According to PBEsol, FeHf2NbO8 in Cmm2 has an E_form of -2.83 eV atom⁻¹.
At the PBE level, Cd2SeTe in P3m1 shows an E_form of -0.50 eV atom⁻¹.
At the PBE level, Ge2ZrTiO8 in Pmm2 (remark: doubtful: it includes the strain energy of another functional's geometry) shows an E_form of -2.17 eV atom⁻¹.
Experiment gives BaTiO3 (P4mm) a formation enthalpy of -1659.8 kJ/mol (298 K). At the PW91 level, BaTiO3 in Amm2 shows an E_form of -3.21 eV atom⁻¹.
At the r2SCAN level, Sn5SbAs6 in Cm shows an E_form of 0.02 eV atom⁻¹.
According to PBE, InGaAlAs3 in P3m1 has an E_form of -0.33 eV atom⁻¹.
At the PBE level, TiWCu2 in Pmm2 shows an E_form of 0.23 eV atom⁻¹.
According to MACE-MPA-0+D3(BJ) (machine-learned potential), LiGaO2 in P41212 has an E_form of -2.21 eV atom⁻¹.
At the TPSS level, Ga5AlP6 in Cm (remark: doubtful: it includes the strain energy of another functional's geometry) shows an E_form of -0.45 eV atom⁻¹.
At the r2SCAN+D3(BJ) level, CuBiSeCl2 in Cmcm shows an E_form of -0.72 eV atom⁻¹.
According to RPBE, HfTa3C4 in Pm-3m has an E_form of -0.75 eV atom⁻¹.
According to PET-MAD-S 1.6 (machine-learned potential), Zr3Si3N8 in Imm2 has an E_form of -1.20 eV atom⁻¹.
Measurements on GaSe (phase not stated) find a formation enthalpy of -35 kcal/mol (298 K, combustion calorimetry). According to r2SCAN+rVV10, GaSe in P63/mmc (remark: doubtful: it includes the strain energy of another functional's geometry) has an E_form of -0.38 eV atom⁻¹.
At the PBE level, orthorhombic RuB2 shows an E_form of -0.29 eV atom⁻¹.
At the rev-vdW-DF2 level, Sb6Se2Te7 in C2/m shows an E_form of -0.15 eV atom⁻¹.
At the LDA level, GeBi2Sb2Te7 in P3m1 (remark: doubtful: it includes the strain energy of another functional's geometry) shows an E_form of -0.13 eV atom⁻¹.